First-principles data

## Sr$_{3}$AsI$_{3}$ (P2$_{1}$/m, No. 11)
r²SCAN+rVV10 results
mean Bader basin volume (Sr): 20.7 Å³
mean Bader basin volume (As): 46.7 Å³
mean Bader basin volume (I): 54.8 Å³